{"compound": "adlayer of OH on the Si-terminated (110) surface of Mo5Si3", "system": "A = 1.01 nm²", "method": "r2SCAN+rVV10//rev-vdW-DF2", "remark": "not checked against measurements; the surface itself rearranges", "average formation energy per adsorbed species at 19.9 per square nanometre, relative to H2O and H2 in the gas phase [eV]": -0.56}
{"compound": "MeNH2 adsorbed on Si0.5Ge0.5(100)-(2×1), with one H on each dimer atom", "system": "intact molecule, surface coverage 0.82 nm^-2", "method": "r2SCAN+rVV10", "remark": "one random arrangement of the alloy", "deformation energy of the surface [eV]": 0.02, "molecular deformation energy on adsorption [eV]": 0.00, "interaction term of the adsorption energy, with adsorbate and surface in their deformed geometries [eV]": -0.33, "nonlocal correlation contribution to the adsorption energy (dispersion) [eV]": -0.17}
{"compound": "third transition state in the aqueous cleavage of the Si-Si bond of SiH(SiH3)2-SiH3 (a cluster model of silicon) by water (helped by ethylenediamine)", "system": "3 further explicit waters, etchant at 1 mol/L, associative path; at this point: H transfer", "method": "B3LYP-D4/C-PCM", "d(Si–Si) for the bond to the leaving group [Å]": 5.694, "magnitude of the imaginary frequency ν‡ [cm^-1]": 1159}
{"compound": "α-PbO2-type TiO2 with 2 Er for Ti and 1 O vacancy in 16 formula units", "system": "lowest arrangement found, stress-free", "method": "HSE06 on r2SCAN+rVV10 geometries", "remark": "the same calculation in r2SCAN+rVV10 missed its lab check; the rutile cell can't hold a distortion that may lower it; the α-PbO2-type cell is partly reconstructed; these methods wrongly put other TiO2 phases below rutile; the α-PbO2-type cell's phonons weren't tested", "energy with the rutile phase taken as zero [meV per formula unit]": -21.1}
{"compound": "dimerized Si(100)-(2×1) surface saturated with one H atom per dimer atom", "system": "reaction Mo(MeCp)(CO)2(NO) → Mo(MeCp)(CO)(NO)* + CO (Mo(MeCp)(CO)2(NO) = dicarbonyl(methylcyclopentadienyl)(nitrosyl)molybdenum), A = 1.18 nm², P = 10 Pa", "method": "transition-state theory on r2SCAN+rVV10", "remark": "this method missed its lab check on sticking probabilities", "log10(r_net / s⁻¹) per site at 150 °C, competing reactions neglected": -12.7, "log10(r_net / s⁻¹) per site at 250 °C, competing reactions neglected": -10.5, "log10(r_net / s⁻¹) per site at 350 °C, competing reactions neglected": -9.0, "log10(r_net / s⁻¹) per site at 450 °C, competing reactions neglected": -7.9}
{"compound": "polar Pca2₁ phase of ZrO2 with 3.12 cat.% Sr and compensating vacancies on 1.56% of O sites", "system": "(001) film, -1% biaxial strain, Zr31SrO63 SQS cell, homogeneous polarization switching via the tetragonal phase", "method": "HSE06 on r2SCAN+rVV10 geometries", "computed band-gap energy (at the transition state) [eV]": 5.3}
{"compound": "BaTiO3 perovskite", "system": "(001) film clamped to the lattice of SrMoO3, space group Cm, pseudocubic axes a ≤ b, single domain at 0 K and fixed strain", "method": "PBEsol", "remark": "the same calculation in r2SCAN+rVV10 missed its lab check; the cell is polar, so this may be a frozen ferroelectric's response", "minimum eigenvalue of the total (electronic + ionic) dielectric tensor": 28.5, "middle principal value of the diagonalised static permittivity tensor": 115, "static dielectric constant εs (largest principal component)": 168}
{"compound": "protolytic elimination of HCl from HfCl4 + CH3OH to form Hf(CH3O)Cl3 in the gas phase", "method": "transition-state theory with Eckart tunneling on CCSD(T)//ωB97X-D3(BJ)", "remark": "the same calculation in ωB97M-V missed its lab check on rates; its basis overbinds saddles with such heavy atoms, so the barrier is probably too low", "log10 of the bimolecular rate constant in cm³/(molecule·s) at 100 °C (high-pressure limit)": -13.6, "log10 of the bimolecular rate constant in cm³/(molecule·s) at 200 °C (high-pressure limit)": -13.7, "log10 of the bimolecular rate constant in cm³/(molecule·s) at 300 °C (high-pressure limit)": -13.6, "log10 of the bimolecular rate constant in cm³/(molecule·s) at 400 °C (high-pressure limit)": -13.6}
{"compound": "amorphous indium gallium zinc oxide with an atomic ratio of In:Ga:Zn = 1:3:6", "system": "O atom (bonded to 1 Ga and 2 Zn at 1.79 to 1.93 Å), undefected host, quenched structure no. 4", "method": "r²SCAN", "remark": "such values missed their lab check; a learned potential made the glass; the sign means little, as η is near 1", "C_Q(¹⁷O) [MHz]": -4.59, "electric field gradient asymmetry parameter": 0.97}
{"compound": "HCHO(ads) → CH2(ads) + O(ads) on Si-terminated Mo3Si(110)", "method": "r2SCAN+rVV10//rev-vdW-DF2", "remark": "the same calculation in rev-vdW-DF2 missed its lab check", "energy barrier for the surface reaction from the adsorbed initial state [eV]": 0.71, "transition-state energy referenced to the vapour-phase reactant [eV]": -0.66}
{"compound": "a free-standing (001) film of 5 cation layers cut from tetragonal (P42/nmc) Hf0.5Zr0.5O2", "system": "indexed on a 3.6 × 3.6 × 5.2 Å cell, Hf and Zr in alternate planes, bare", "method": "one-shot HSE06 on r2SCAN+rVV10 orbitals and geometries", "remark": "not checked against measurements; the k-mesh can miss a band edge", "average ionization potential of the two surfaces [eV]": 8.39, "electron affinity referenced to the mean vacuum level of the two surfaces [eV]": 3.08, "computed band-gap energy (counting any surface states) [eV]": 5.3}
{"compound": "amorphous SiO2 with 4.1 × 10¹⁴ F atoms/cm²", "system": "reaction F* + BuSH → SBu* + HF (BuSH = butanethiol), supercell area of 1.45 nm²", "method": "r2SCAN+rVV10", "remark": "one patch of a glass that a learned potential made; the slab has a lower form", "length of the new S-Si bond in the product [Å]": 2.09}
{"compound": "trimethylindium (TMIn) adsorbed on a bare Rh(111) slab", "system": "coverage 1.01 per nm², reacted: split into InCH3 (on Rh) and 2 × CH3 (on Rh), 2 In-C bonds opened", "method": "rev-vdW-DF2", "remark": "the same calculation in r2SCAN+rVV10 missed its lab check", "energy of reactive adsorption from the gas phase, negative for exothermic adsorption [eV]": -3.27}
{"compound": "amorphous indium gallium zinc oxide with an atomic ratio of In:Ga:Zn = 1:1:4", "system": "Zn atom (bonded to 4 O; 3.12 Å from the defect) at an O vacancy (charge +2; the missing O was bonded to 1 In and 3 Zn; nearest metals In at 2.0 Å, Zn at 2.4 Å, Zn at 2.4 Å, Zn at 2.5 Å and Zn at 3.1 Å)", "method": "LAK on r2SCAN geometries", "remark": "such values missed their lab check; a learned potential made the glass", "⁶⁷Zn quadrupole coupling constant (C_Q) [MHz]": 18.5}
{"compound": "gas-phase EI fragmentation pathway ZrHF2 + e⁻ → ZrHF + F⁺ + 2e⁻", "method": "r2SCAN-D4//ωB97X-D3(BJ)", "remark": "not checked against measurements", "thermochemical onset at 0 K [eV]": 24.41}
{"compound": "clean RuAl(110)", "system": "I atom (bonded to Si, and to 2 Ru and Al of the surface; one of 2 alike) of intact adsorbed SiI4, adsorption density 1.00 nm⁻²", "method": "RPBE ΔSCF on r2SCAN+rVV10 geometries", "remark": "its lab check passed, but had no case like this; at best metastable, as a reacted form is lower", "Fermi-referenced I 3d5/2 XPS binding energy calibrated to a single measured peak [eV]": 619.90}
{"compound": "electron-attachment-induced cleavage of vapor-phase AsH(NH2) into neutral As(NH2) and the atomic hydrogen anion", "method": "PBE0-D3(BJ)//ωB97X-D3(BJ)", "remark": "not checked against measurements; a ground state's spin is unsure", "thermochemical onset at 0 K [eV]": 2.25}
{"compound": "columbium carbide", "space_group": "Fm-3m, cubic", "system": "migration of the niobium vacancy, matrix self-diffusion", "method": "r²SCAN", "ground-state relaxation volume [Å³]": -3.1, "saddle-point relaxation volume [Å³]": 4.7}
{"compound": "GaAs (F-43m) at a substitutional Zn doping level of 6.9×10²⁰ cm⁻³ (Ga-site dopant fraction x = 3.12%)", "system": "neutral dopants in a periodic supercell, undoped r2SCAN lattice parameters, without SOC", "method": "r²SCAN", "remark": "not checked against measurements", "scattering potential of the dopant for valence band holes (product of cell volume and r.m.s. matrix element, wave vector change 0.55 Å⁻¹, 0.27 eV from the band edge) [eV Å³]": 43}
{"compound": "non-crystalline InGaZnO4 formed by cooling at 3 kelvin per picosecond", "system": "O atom (bonded to 2 In, 1 Ga and 1 Zn; 3.06 Å from the defect) at interstitial H (charge +1; as a hydroxyl; nearest metals Zn at 2.4 Å, In at 2.6 Å, In at 2.7 Å, In at 2.8 Å and In at 2.8 Å)", "method": "r²SCAN", "remark": "such values missed their lab check; a learned potential made the glass", "C_Q(¹⁷O) [MHz]": -2.68, "electric field gradient asymmetry parameter": 0.55}
{"compound": "a-Ga-Zn-O (cation ratio Ga:Zn = 1:2)", "system": "Zn atom (bonded to 4 O; 3.72 Å from the defect) at an O vacancy (charge +2; the missing O was bonded to 4 Zn; nearest metals Zn at 2.2 Å, Zn at 2.6 Å, Zn at 3.0 Å, Ga at 3.1 Å and Zn at 3.2 Å)", "method": "LAK on r2SCAN geometries", "remark": "such values missed their lab check; a learned potential made the glass", "⁶⁷Zn quadrupole coupling constant (C_Q) [MHz]": 15.3}
{"compound": "the gas-phase dissociative electron attachment e⁻ + RuCl3Br → RuCl3⁻ + Br", "method": "B2GP-PLYP-D3(BJ)//ωB97X-D3(BJ)", "remark": "not checked against measurements; a ground state's spin is unsure", "thermochemical onset at 0 K [eV]": -1.43}
{"compound": "amorphous In-Ga-Zn oxide (In:Ga:Zn = 1:2:1)", "system": "interstitial H (charge -1; with two electrons trapped on metals)", "method": "r²SCAN", "remark": "not checked against measurements; a learned potential made the glass; without the cell's charged background, about 0.2 eV higher per unit of positive charge; with the core hole its sign may differ; some sites may ionize in a larger cell; most sites include a lasting rearrangement of the glass; most sites are probably less stable than at charge +1", "initial-state O 1s binding energy shift (averaged over non-hydroxyl O within 4 Å of the defect, relative to the same atoms in the defect-free structure, mean of 16 sites) [eV]": -0.02, "initial-state O 1s BE shift (avg. over non-OH O within 4 Å of the defect vs. same atoms without it, min. of 16 sites) [eV]": -0.12, "initial-state O 1s core-level shift (CLS) in binding energy, averaged over non-OH O within a 4 Å radius of the defect versus the same atoms in the pristine host, highest among 16 defect sites [eV]": 0.24}
{"compound": "2H-aluminium nitride", "system": "interstitial nitrogen (N_{i}), q = -2, S = 1/2, approximate Cs symmetry", "method": "DD-PBE0 on HSE06 geometries", "remark": "this charge is never the stable one", "total spin-up minus spin-down population of the Al atoms [electrons]": 0.07, "total spin-up minus spin-down population of the N atoms [electrons]": 0.93}